* Sr4MoO6 in C2/c, #15: DFT-HSE06 sizes of the largest moments within atomic spheres (Mo) 1.05 μB